First-principles data

compound & space group & case & method & remark & result \\
\hline
cubic perovskite CsCaBr3 & - & - & GGA-PBEsol & - & arithmetic mean of the Voigt and Reuss shear moduli 11.87 GPa; E_VRH 30.24 GPa; C11 50.08 GPa; C12 8.45 GPa; C44 8.00 GPa \\
ordered Ge0.5Si0.5O2 & Cmmm, no. 65 & -1.2% uniaxial strain along [001] & rigid-ion Morse (force field) & - & cell volume per atom 8.8 A^3/atom \\
Li6NBr3 & Fm-3m, no. 225 & at 12 GPa & HSE06@PBE & - & calculated direct band gap 3.670 eV \\
ordered W0.5Mo0.5Se2 & - & 2D form, +1.5% uniaxial strain along a shortest lattice vector & GLLB-SC & - & CBM effective mass 0.42 m0 \\
Li2BiAsF12 & P-1, no. 2 & - & SevenNet-l3i5 (machine-learned potential) & - & frequency of the lowest Γ-point optical mode (negative values denote imaginary frequencies) 53.17 1/cm \\
MoZr4N5 & C2/m, no. 12 & on the lattice of HfZr4N5 & r²SCAN & - & mean distance to the closest neighbouring atom 2.269 Å; average Mo-site bond length (6 nearest neighbors) 2.284 Å \\
In2Ga3Al3N8 & Pm, no. 6 & +0.5% biaxial strain in the (100) plane & GGA-PBEsol & - & distance from In to its farthest first-shell neighbor 2.158 Å; strain along the (100) plane normal -0.421 % \\
GeSi3O8 & C2/m & +1% uniaxial strain along [001] & DFT-LDA & - & a-axis lattice constant 8.382 Å; lattice constant b 5.443 Å; cell parameter along the c axis 4.264 Å; ρ_calc 4.864 g cm⁻³; mean distance to the closest neighbouring atom 1.771 Å; minimum first-shell coordination distance d_min of Si 1.756 Å \\
HfZrSn2S8 & P3m1, no. 156 & +1.6% biaxial strain in the (0001) plane & HSE06@PBE & - & calculated energy gap 1.89 eV \\
L10 TiGa & P4/mmm & +2.4% biaxial strain in the (001) plane & GGA-PBEsol & doubtful & ⟨σ_∥⟩ (tension positive) 3.929 GPa \\
SnPbSSe & P3m1, no. 156 & - & r2SCAN+rVV10 & - & calculated energy gap 0.78 eV \\
Zn4S2SeTe & P3m1, no. 156 & P3m1 order with 10% unlike pairs & PET-OMat-S (machine-learned potential) & - & cell volume per atom 23.3 A^3/atom \\